Computed values

Crystal  Symmetry  Theory  Result
CLa3O2  P-3m1, no. 164  r2SCAN meta-GGA  avg. Bader charge (La) 1.65 e; avg. Bader charge (C) -2.04 e; avg. Bader charge (O) -1.45 e
Co2InSnO6  R3  r2SCAN+U  avg. Bader charge (Co) 1.46 e; avg. Bader charge (In) 1.98 e; avg. Bader charge (Sn) 2.54 e; avg. Bader charge (O) -1.24 e
AlLa3Se7Ti  P6_3, no. 173  r2SCAN+rVV10  avg. Bader charge (La) 1.84 e; avg. Bader charge (Al) 2.24 e; avg. Bader charge (Ti) 1.36 e; avg. Bader charge (Se) -1.30 e
Ta5W4  I4/mmm, no. 139  r2SCAN meta-GGA  avg. Bader charge (Ta) 0.48 e; avg. Bader charge (W) -0.60 e
CeFrTe2  R-3m, no. 166  r2SCAN+rVV10  avg. Bader charge (Fr) 0.76 e; avg. Bader charge (Ce) 1.73 e; avg. Bader charge (Te) -1.24 e
MnIrTe4  P2/m  r2SCAN+rVV10  avg. Bader charge (Mn) 0.82 e; avg. Bader charge (Ir) -0.36 e; avg. Bader charge (Te) -0.11 e
Bi2MnO6Ti  Pm, no. 6  r2SCAN+U  avg. Bader charge (Bi) 1.92 e; avg. Bader charge (Mn) 1.53 e; avg. Bader charge (Ti) 2.30 e; avg. Bader charge (O) -1.28 e
La2Rh3CuGa4  P-4m2  r2SCAN meta-GGA  avg. Bader charge (La) 1.59 e; avg. Bader charge (Rh) -1.10 e; avg. Bader charge (Cu) -0.32 e; avg. Bader charge (Ga) 0.11 e